Simulation summary

formula & symmetry & system & theory & remark & result \\
\hline
GaAl2InPAs3 & Pm & - & AM05 & - & enthalpy of mixing ΔH$_{mix}$ from the Pmm2 end members GaAl$_{3}$PAs$_{3}$ and GaIn$_{3}$PAs$_{3}$ 5.812 meV per atom \\
Cu$_{3}$S$_{2}$ & R32 & - & GGA-PBEsol & doubtful & electrical resistivity at 300 K 147.0 μΩ cm \\
Br$_{6}$CsLi$_{4}$Rb & C2/m & - & PBEsol+D3(BJ) & - & electron band mass 0.34 mₑ \\
ordered LaIn$_{0.5}$Al$_{0.5}$ & P4/mmm & - & GGA-PBEsol & - & C$_{13}$ 48.25 GPa; C$_{33}$ 66.88 GPa; C$_{44}$ 45.37 GPa; VRH Poisson's ratio 0.296; polycrystalline longitudinal elastic wave velocity v$_{l}$ 3.771 km/s; transverse elastic wave velocity in the polycrystal 2.029 km/s \\
C$_{2}$N$_{3}$Ta$_{4}$Ti & P3m1 & - & GGA-PBEsol & - & magnetization M 0.06 μB/atom \\
AgRh$_{2}$Zn$_{3}$ & P4/mmm & - & LDA & - & V/N 13.3 A^3/atom \\
Al$_{2}$InNP$_{2}$ & Imm2 & - & SCAN+rVV10 & - & electron band mass 0.19 mₑ \\
HfS$_{8}$Ti$_{2}$V & P3m1 & on the lattice of HfZrTi2S8 & HSE & - & magnetization M 0.08 μB/atom \\